DFT results

DFT (r2SCAN) predicts that wurtzite GaN with Ca on 16.7% of the cation sites and Hf on 16.7% of the cation sites ((0001) film at +2% biaxial strain, one quasi-random Ga32Ca8Hf8N48 cell) (remark: not checked against measurements) has a lattice constant a of 3.422 Å and a unit-cell edge c of 5.197 Å.
RPBE + defect scattering theory predicts that a titanium interstitial in TiSi2 (Fddd) (axes labelled so that c > b > a) (remark: not checked against measurements; a host atom left its site as it relaxed) has an isotropic average of the dilute-limit defect resistivity per at.% of 24.3 μΩ cm per at.%.
B2GP-PLYP-D3(BJ)//ωB97X-D3(BJ) predicts that gaseous In(NEtMe)2 (name: bis(ethylmethylamido)indium) (remark: not checked against measurements; the ion is at best metastable) has an adiabatic ionization energy (AIE) of 5.99 eV.
transition-state theory with Eckart tunneling on ωB97M-V//ωB97X-D3(BJ) gives the gas-phase ligand exchange Cu(dmap)2 + Si2H6 → CuH(dmap) + CH3N(CH3)CH2CH(CH3)OSiH2SiH3 (dmap: 1-dimethylamino-2-propoxide) (remark: not checked against measurements) a high-pressure-limit log₁₀(reaction efficiency per collision) at 100 °C of -8.4, a high-pressure-limit log₁₀(reaction efficiency per collision) at 200 °C of -7.9, a high-pressure-limit log₁₀(reaction efficiency per collision) at 300 °C of -7.5 and a high-pressure-limit log₁₀(reaction efficiency per collision) at 400 °C of -7.2.
rev-vdW-DF2//r2SCAN+rVV10 predicts that HfI4 adsorbed on a full inhibitor layer of ethanol (bound by EtOH → C2H5O* + ½ H2; 5.7 per nm²) on clean Ru(0001) surface (slab cell with a surface area of 1.57 nm²) (remark: not checked against measurements; it binds more strongly between the inhibitors) has an adsorption energy for molecular (undissociated) adsorption, negative if favorable of -0.50 eV.
RPBE//rev-vdW-DF2 gives Al(C2H5)3 on the C2H5-modified CuAl2(001) slab (θ phase, aluminum termination, initial C2H5 surface density 4.1 per nm²) (lateral cell area: 1.46 nm²) (remark: the same calculation in rev-vdW-DF2 missed its lab check on clean surfaces; the surface itself rearranges; it binds differently on the clean surface) a ΔE_ads relative to the clean surface (positive = weaker adsorption) of 0.61 eV.
ωB97M-V/SMD//B3LYP-D4 with no outer waters and a literature proton hydration energy predicts that the aqueous equilibrium C10H14N2O8²⁻ ⇌ C10H13N2O8³⁻ + H⁺ (ligand, in any protonation state: ethylenediaminetetraacetate) (remark: this method missed its lab check; the method's mean absolute error on like measurements is 3.0 log units) has a negative base-10 logarithm of the acid dissociation constant at 25 °C of 10.9 and a ΔrG° at 25 °C of 62.0 kJ mol⁻¹.
B2GP-PLYP-D3(BJ)//ωB97X-D3(BJ) gives F-atom loss on electron ionization of gaseous IrF6 (products: IrF5⁺ + F + 2 e⁻) (remark: not checked against measurements) a minimum energy thermochemically required for the reaction at 0 K of 15.02 eV.
ωB97M-V//ωB97X-D3(BJ) gives the gas-phase dissociative ionization e⁻ + TaCl5(SMe2) → TaCl4(SMe2)⁺ + Cl + 2 e⁻ (remark: not checked against measurements) a minimum energy thermochemically required for the reaction at 0 K of 10.27 eV.
r2SCAN on r2SCAN+rVV10 geometries gives a C atom (in C8H10O2Ru; bonded to 3 C and Ru; one of 2 alike) of reacted tricarbonyl(2,3-dimethylbutadiene)ruthenium (split into C8H10O2Ru (on Mo) and CO (on Mo)) on bare Mo(110) (coverage 0.89 per nm²) (remark: other products may be lower; a charge-transfer final state, so the main line may lie higher) a Bader charge of C with the core hole (hole charge included) of -1.22 e and a screening electrons gained by the adsorbate with the core hole (Bader count, which overstates charge transfer) of 0.86.
HSE06-D3//r2SCAN+rVV10 gives In(NMe2)3 adsorbed on bare wurtzite ZnO(10-10) (coverage 0.54 per nm², intact) (remark: not checked against measurements; counts from the monomer, though the vapour can be largely dimers) a ΔE_ads (negative means binding) of -4.28 eV.
PBE0-D3(BJ)/SMD//B3LYP-D4 with no outer waters gives the aqueous equilibrium [Al(H2O)6]³⁺ + C2H3O2⁻ ⇌ [Al(C2H3O2)(H2O)5]²⁺ + H2O (ligand, in any protonation state: acetate) (remark: the same calculation in ωB97M-V/SMD missed its lab check; the method's mean absolute error on like measurements is 8.8 log units) a log K for binding at 25 °C of 14.3.
rev-vdW-DF2//PBE0-D3(BJ) gives the gas-phase reaction Al(dmap)I2 → Al(CH3N(CH2)CH2CH(CH3)O)I + HI (dmap: 1-dimethylamino-2-propoxide) (remark: not checked against measurements) a ΔH_rxn at 298 K of 256.1 kJ mol⁻¹.
rev-vdW-DF2 predicts that the reaction of adsorbed Ti(CH3)Cl3 with adsorbed H to give adsorbed TiCl3 and adsorbed CH4 on Al-terminated γ-TiAl(110) (remark: this method missed its lab check; a much lower path may exist) has an ETS − EIS, with the reactants adsorbed separately as the initial state of 1.46 eV.
DFT (LDA) predicts that wurtzite AlN with La on 16.7% of the cation sites (stress-free, one quasi-random Al40La8N48 cell, single domain) (remark: not checked against measurements) has a stress-form piezoelectric constant (e33) of 1.38 C/m2, a stress-form piezoelectric constant (e31) of -0.66 C/m2, a stress-form piezoelectric constant (e15) of -0.63 C/m2 and a piezoelectric stress constant e31,f of a clamped thin film of -1.17 C/m2.
ωB97M-V/SMD//B3LYP-D4 with no outer waters and a literature proton hydration energy predicts that the aqueous half-reaction [RuO2F2(H2O)] + H2O + 2 e⁻ ⇌ [RuF2(OH)4]²⁻ (remark: this method missed its lab check; the method's mean absolute error on like measurements is 0.49 V) has a standard electrode potential vs SHE of 1.20 V.
ωB97M-V//ωB97X-D3(BJ) gives the gas-phase dissociation SiMe3(NCO)⁻ → SiMe3⁻ + NCO (remark: not checked against measurements; the ion is at best metastable; a dipole-bound anion wouldn't show in this basis) a fragmentation energy at 0 K of 3.85 eV.
LAK on r2SCAN geometries gives an O atom (bonded to 2 In and 1 Ga at 1.86 to 2.14 Å) in low-density non-crystalline InGaZnO4 (mass density 5.53 g/cm³) (pristine structure from quench run 6) (remark: such values missed their lab check; a learned potential made the glass) a ¹⁷O quadrupole coupling C_Q (eQV_zz/h) of 4.54 MHz.
TASK on r2SCAN geometries gives 1.0×10²¹ cm⁻³ B-doped SiC (polytype 4H, P63mc, C-site dopant fraction 2.08%) (charge-neutral periodic doping, quasicubic site bonded to 4 silicon atoms, cell fixed to the undoped r2SCAN lattice, dopant site symmetry 3m, no spin-orbit interaction) (remark: the same calculation in HSE06 missed its lab check; another form is close in energy, and other methods may prefer it; the mass is rough, as the band is strongly mixed) an optical effective mass of holes m*_opt of 1.38 m_0 and a plasma energy Ep without background dielectric screening of 1.00 eV.
DFT-PBEsol predicts that wz-AlN:Be,Si with 8.33% Be and 8.33% Si as percentages of all cation sites (zero pressure, one Al40Be4Si4N48 SQS) (remark: not checked against measurements) has a lattice constant a of 3.079 Å and a unit-cell edge c of 4.930 Å.
r2SCAN-D4/SMD//B3LYP-D4 predicts that the aqueous oxidation of the Ge-Si bond of GeH2(SiH3)-SiH3 (a cluster model of SiGe) by H2O2 (3 further explicit waters, etchant at 1 mol/L, multistep oxidation) (remark: this method missed its lab check; in ωB97M-V/SMD it lies below a neighboring minimum, so is no barrier from that side) has a Gibbs activation energy ΔG‡ of TS1 measured from the separate reactants (2 H transfers with formation of the Si-O bond, 25 °C) of 80.3 kJ mol⁻¹.
PBE0-D3(BJ)//ωB97X-D3(BJ) predicts that Cl⁺ fragment ion production via e⁻ + CF3Cl → CF3 + Cl⁺ + 2e⁻ in the gas phase has a minimum energy thermochemically required for the reaction at 0 K of 16.59 eV.
r2SCAN+rVV10 gives a full inhibitor layer of hexafluoroacetylacetone (enol) (bound by Hhfac + NH2* → C5HO2F6* + NH3) on a-Si3N4 surface bearing 4.3 NH2 groups and 4.3 NH groups per nm² (1.16 nm² supercell, coverage of 1.7 molecules/nm²) (remark: one patch of a glass that a learned potential made; the slab has a lower form) a largest gap diameter with the least tightly bound molecule missing of 6.9 Å, a surface coverage θ from the molecules' van der Waals radii of 0.69, a largest pinhole diameter of 2.4 Å and a mean vertical distance from the surface to the molecules' topmost atoms of 3.5 Å.
ωB97X-D3(BJ) gives the homogeneous gas reaction in which WCl6 and AlH(CH3)2 swap ligands to yield WHCl5 and Al(CH3)2Cl a S(TS) − S(separated reactants) at 298 K and 1 bar on the singlet spin surface of -152.8 J/(mol K) and a ΔE_ZPE (singlet TS minus separated reactants) of 5.4 kJ mol⁻¹.
DFT (LDA) predicts that polar orthorhombic (Pca21) HfO2 with Al on 6.25% of the cation sites and compensating vacancies on 1.56% of the O sites ((001) film at +2% biaxial strain, one quasi-random Hf30Al2O63 cell) (remark: not checked against measurements) has an average low-frequency dielectric constant at constant strain of 24.2, a static dielectric constant perpendicular to the film plane at constant strain of 25.4, a mean optical dielectric constant of 5.04, a clamped static relative permittivity along a (long axis) of 20.2, a constant-strain static dielectric constant, b-axis component of 26.9 and a static relative permittivity εr along the polar c-axis at constant strain of 25.4.
DFT (LDA) predicts that rutile TiO2 with 1 In for Ti and 1 Cl for O in 8 formula units (lowest arrangement found, stress-free, space group Cm, the ideal rutile cell's axes a ≤ b, single domain at 0 K and fixed strain) (remark: the same calculation in r2SCAN+rVV10 missed its lab check; a very soft mode makes the permittivity uncertain along one axis; the cell is polar, so this may be a frozen ferroelectric's response; undoped rutile TiO2 comes out much too soft) has a smallest principal static dielectric constant εs,min of 25.9, an intermediate principal static relative permittivity of 50.9 and a max. principal static k-value of 202.
rev-vdW-DF2 on r2SCAN+rVV10 geometries predicts that the reaction Si-H + H2O → Si-OH + H2 of one molecule with one Si-H bond in a-SiC:H with 42 at.% H (modeled as Si40C44H60) (at one Si–H bond of length 1.49 Å chosen for an energetically low product, with nearest neighbours 1 H and 3 C for the attacked atom and 1 Si for the leaving atom) (remark: not checked against measurements; the glass is a bond-switching model) has a pre-reaction complex (PRC) formation energy from the free gas molecule and the empty glass host of -0.35 eV.
r2SCAN+rVV10 gives Ta(NMe2)5 adsorbed on bare Ge(100), with buckled dimers (p(2×2)) (adsorbed without dissociation, 0.78/nm²) (remark: this method missed its lab check; partly dissociated, with a bond stretched by over 18%; at best metastable, as a reacted form is lower in r2SCAN+rVV10) a ΔE_ads (negative means binding) of -1.50 eV.
r2SCAN+rVV10 predicts that a freestanding ZrO2 membrane with (111) faces and 5 cation layers, derived from the monoclinic P21/c polymorph (each face with 2 O exchanged for NH per 49 Å²) (remark: not checked against measurements) has a surface relaxation of the metal-layer spacing d_1,2 compared with the bulk crystal (first layer outermost, mean of both surfaces) of -1.4 % and a surface relaxation of the metal-layer spacing d_2,3 compared with the bulk crystal (first layer outermost, mean of both surfaces) of 0.1 %.
DFT (r2SCAN) predicts that Re on Ta's site in B-Ta2O5 (C2/c) (remark: the spin is unsure) has a no. of unpaired electrons for defect charge +2 of 0.0, a no. of unpaired electrons for defect charge +1 of 1, a no. of unpaired electrons for defect charge 0 of 2, a no. of unpaired electrons for defect charge -1 of 3, a no. of unpaired electrons for defect charge -2 of 2 and a no. of unpaired electrons for defect charge -3 of 1.
r2SCAN+rVV10 gives the band of the Si-H stretch of SiH2 bonded to Cl and Ge (2 modes per cell) at the reacting site before the step SiH2Cl* → SiH* + HCl(g) (at two bonded surface atoms (Ge-SiH2Cl and Ge-H)) on otherwise H-covered Si(110) (1.3 nm² cell) an intensity-weighted mean harmonic frequency of 2230 cm⁻¹, an anharmonic frequency (Morse estimate) of 2153 cm⁻¹ and a harmonic frequency with H replaced by D of 1605 cm⁻¹.
HSE06-D3//r2SCAN+rVV10 predicts that Si(nPr)Cl3 adsorbed on hydroxylated monoclinic HfO2(-111), with 2.3 terminal OH and 2.3 bridging OH per nm² (coverage 0.76 per nm², reacted: split into SiC3H7Cl2 (on Hf and O) and Cl (on Hf), 1 Si-Cl bond opened) (remark: not checked against measurements; other products may be lower) has an energy of reactive adsorption from the gas phase, negative for exothermic adsorption of -2.79 eV.